compound; symmetry; case; theory; remark; result
molybdenum disilicide; I4/mmm; gallium on the silicon sublattice at the (110) stacking fault, one half-crystal displaced by 1/4[1-11] relative to the other; PBEsol on r2SCAN geometries; not checked against measurements; segregation energy at the site closest to the fault plane (negative = bound) -0.101 eV
ruthenium metal; P6₃/mmc; Ru-site Te at the energy barrier top for 1/3[-12-10] shear on (10-10); PBEsol on r2SCAN geometries; not checked against measurements; segregation energy at the site closest to the fault plane (negative = bound) -0.948 eV
silicon; Fd-3m; substitutional Sb on the Si site at the (111) intrinsic stacking fault, net charge +1 e; PBEsol on rescaled r2SCAN geometries (VASP); "not checked against measurements; may be wrong, to judge by measurements"; segregation energy at the site closest to the fault plane (negative = bound) -0.042 eV
AlSb; F-43m; interstitial He at the intrinsic stacking fault on (111), charge 0; PBEsol on rescaled r2SCAN geometries (VASP); not checked against measurements; minimum segregation energy over the fault sites (E_seg < 0 when bound) -0.111 eV
aluminium phosphide; F-43m; substitutional Tl on the Al site at the (111) intrinsic stacking fault, net charge 0 e; PBEsol on rescaled r2SCAN geometries (VASP); not checked against measurements; "segregation energy at the site closest to the fault plane (negative = bound) -0.002 eV; segregation energy at the lowest-energy site near the fault (negative = bound) -0.018 eV"
copper; Fm-3m; Cu-site Te at the energy barrier top for 1/6[11-2] shear on (111); r²SCAN; not checked against measurements; "segregation energy at the site closest to the fault plane (negative = bound) -0.218 eV; change in fault energy per 1% of sites, estimated for a dilute random solid solution -12.8 mJ/m²"
I_Zr in ZrSi₂(021) (Si-terminated, site depth 4.3 Å); -; axes c < a < b, I relaxes off the site; r2SCAN+rVV10 on rescaled rev-vdW-DF2 geometries; "the same calculation in rev-vdW-DF2 missed its lab check on pure metals; reference state: a host atom moved far off its site"; E_seg (vs. equivalent site 4.6 Å deep, negative when this site is preferred) 0.81 eV
elemental silver; Fm-3m; substitutional Pd on the Ag site at the (111) intrinsic stacking fault; PBEsol on rescaled r2SCAN geometries (VASP); not checked against measurements; "segregation energy at the site closest to the fault plane (negative = bound) 0.029 eV; segregation energy at the lowest-energy site near the fault (negative = bound) 0.000 eV"